Simulation summary

HISS gives the (001) surface of PtCu6 [I4/mmm] (11.4 Å film) a theoretical energy gap of 0.00 eV.
r2SCAN-L gives Cu₂HgSiS₂Se₂ [#1] a theoretical energy gap of 0.36 eV.
DFT-HSE06 predicts that Ti₂Al₅ [#12] has a theoretical energy gap of 0.00 eV.
vdW-DF3-opt2 predicts that ilmenite-type MgSnO₃ [#148] has a theoretical energy gap of 2.61 eV. Experimentally, MgSnO3 (phase not stated) has an optical gap of 3.38 eV (film, direct allowed, spray-deposited from 1:1 Mg:Sn solution, annealed at 500 C, Tauc plot).